Computed values

Calculations on Pd2PtMnFe4 in Pmmm (2/2 SL) with PBEsol (remark: doubtful) yield a density of states within about 0.4 eV of the Fermi level of 1.198 states/eV per atom. Calculations on Si6GeCSn4 in P-4m2 (1/1 SL) with PBE yield a density of states within about 0.4 eV of the Fermi level of 0.212 states/eV per atom. Calculations on PbAl2CaSi in P3m1 with PBE+D3(BJ) yield a density of states within about 0.4 eV of the Fermi level of 0.264 states/eV per atom. Calculations on W2VNbGe4Si4 in Pmma (2/2 SL) with PBE yield a density of states within about 0.4 eV of the Fermi level of 0.312 states/eV per atom. With PBE, we obtain for Ni2CoFeB4 in Pmm2 (1/1 SL) a density of states within about 0.4 eV of the Fermi level of 0.454 states/eV per atom, a spin polarisation near the Fermi level of -4.02 % and a largest spin moment on one atom of 0.933 μB. Calculations on IrPd in P-6m2 (3/3 SL) with MS2 yield a density of states within about 0.4 eV of the Fermi level of 1.484 states/eV per atom. Calculations on WMoGe2Si2 in Amm2 (1/1 SL) with LDA yield a density of states within about 0.4 eV of the Fermi level of 0.195 states/eV per atom. With LDA (VWN), we obtain for PtNi6CuFe2Y2 in P-6m2 (1/1 SL) a density of states within about 0.4 eV of the Fermi level of 1.004 states/eV per atom, a spin polarisation near the Fermi level of -37.44 % and a largest spin moment on one atom of 2.494 μB.